DFT results

Q: What does DFT (r2SCAN) give for MgTi₂Sn in P4/mmm, no. 123?
A: The bare Drude plasma energy is 2.45 eV, the lowest plasmon energy is 14.33 eV, the solar absorptivity of the opaque material is 48 %, the visible transmittance T_vis at a film thickness of 10 nm is 27 % and the average interband contribution to Im(ε) in the 800–2500 nm range is 30.

Task: estimate the DFT (r2SCAN) result for Ca3Cu2Zn4 in C2/m.
Answer: bare Drude plasma energy 4.79 eV, lowest of the three principal unscreened plasma energies 4.47 eV, lowest plasmon energy 11.18 eV, quasi-static Q_LSPR (−ε1/ε2) at 633 nm 1.2, solar absorptivity of the opaque material 26 % and visible transmittance T_vis at a film thickness of 10 nm 36 %